First-principles data

We ran r²SCAN on a Ga atom (bonded to 4 O; 3.84 Å from the defect) at an O vacancy holding one H (charge -1; as H on metal; the missing O was bonded to 1 Ga and 2 Zn; nearest metals Zn at 1.5 Å, Zn at 2.1 Å, Ga at 2.7 Å, Ga at 2.9 Å and Ga at 3.4 Å) in Ga-Zn-O in the amorphous phase (Ga:Zn at. ratio 1:1) (remark: such values missed their lab check; a learned potential made the glass; metals trap two of the electrons) and found that its ⁷¹Ga quadrupole coupling constant (C_Q) is -17.5 MHz and its quadrupolar asymmetry parameter ηQ is 0.72.

We ran HSE06 on r2SCAN geometries on a Ga atom (bonded to 4 O; 3.53 Å from the defect) at interstitial H (charge -1; as a hydroxyl; nearest metals Ga at 2.3 Å, Zn at 2.4 Å, Ga at 2.6 Å, Ga at 2.7 Å and Zn at 2.8 Å) in amorphous Ga-Zn oxide (Ga:Zn = 1:2) (remark: such values missed their lab check; a learned potential made the glass; it may ionize in a larger cell; metals trap two of the electrons, and in HSE06 such forms are almost never as stable as charge +1; the sign means little, as η is near 1) and found that its ⁷¹Ga quadrupole coupling constant (C_Q) is -17.5 MHz.

We ran HSE06 on r2SCAN geometries on a Ga atom (bonded to 4 O; 3.28 Å from the defect) at an O vacancy holding one H (charge +1; as H on metal; the missing O was bonded to 2 Ga and 2 Zn; nearest metals Ga at 1.7 Å, Ga at 2.2 Å, Zn at 2.5 Å, Zn at 2.5 Å and Zn at 2.9 Å) in Ga-Zn-O in the amorphous phase (Ga:Zn at. ratio 2:1) (remark: such values missed their lab check; a learned potential made the glass; the sign means little, as η is near 1) and found that its ⁷¹Ga quadrupole coupling constant (C_Q) is -12.3 MHz.

We ran r²SCAN on a Ga atom (bonded to 5 O; 3.24 Å from the defect) at an O vacancy (charge +2; the missing O was bonded to 3 Ga; nearest metals Ga at 1.8 Å, Ga at 2.5 Å, Ga at 2.5 Å, Ga at 2.5 Å and Ga at 3.1 Å) in amorphous Ga2O3 (a-Ga2O3) (remark: such values missed their lab check; a learned potential made the glass; includes a lasting rearrangement of the glass; the sign means little, as η is near 1) and found that its ⁷¹Ga quadrupole coupling constant (C_Q) is 15.8 MHz and its quadrupolar asymmetry parameter ηQ is 0.96.

When a Ga atom (bonded to 5 O at 1.83 to 2.14 Å) in Ga-Zn-O in the amorphous phase (Ga:Zn at. ratio 5:1) (defect-free, quenched sample 7) is calculated with HSE06 on r2SCAN geometries (remark: such values missed their lab check; a learned potential made the glass), the ⁷¹Ga quadrupole coupling constant (C_Q) is -18.2 MHz.

When a Ga atom (with a share of the trapped electrons; neighbours O at 1.90, 1.94 and 1.96 Å; nearest metal In at 2.65 Å; 4.07 Å from the defect) at interstitial H (charge -1; as a hydroxyl; nearest metals Ga at 2.3 Å, Ga at 2.4 Å, In at 2.7 Å, In at 2.8 Å and In at 3.0 Å) in amorphous oxide with a metal composition of In:Ga:Zn = 2:3:1 is calculated with LAK on r2SCAN geometries (remark: such values missed their lab check; a learned potential made the glass; metals trap two of the electrons, and in HSE06 such forms are almost never as stable as charge +1; includes a lasting rearrangement of the glass), the ⁷¹Ga quadrupole coupling constant (C_Q) is -33.0 MHz and the quadrupolar asymmetry parameter ηQ is 0.56.

When a Ga atom (with a share of the trapped electrons; neighbours O at 1.90, 2.07 and 2.23 Å; nearest metal Ga at 2.99 Å; 1.5 Å from the defect) at an O vacancy (charge 0; the missing O was bonded to 3 Ga; nearest metals Ga at 1.5 Å, Ga at 2.0 Å, Ga at 2.1 Å, In at 3.5 Å and Ga at 3.7 Å) in amorphous In-Ga oxide (In:Ga = 1:5) is calculated with r²SCAN (remark: such values missed their lab check; a learned potential made the glass; the sign means little, as η is near 1), the ⁷¹Ga quadrupole coupling constant (C_Q) is 29.8 MHz and the quadrupolar asymmetry parameter ηQ is 0.97.

When a Ga atom (bonded to 5 O; to 4 O without the defect; 2.64 Å from the defect) at interstitial H (charge -1; as a hydroxyl; nearest metals Zn at 2.5 Å, Ga at 2.5 Å, Ga at 2.6 Å, Zn at 2.9 Å and Ga at 3.1 Å) in amorphous oxide with a metal composition of In:Ga:Zn = 1:2:1 is calculated with HSE06 on r2SCAN geometries (remark: such values missed their lab check; a learned potential made the glass; it may ionize in a larger cell; metals trap two of the electrons, and in HSE06 such forms are almost never as stable as charge +1; includes a lasting rearrangement of the glass), the ⁷¹Ga quadrupole coupling constant (C_Q) is 8.2 MHz.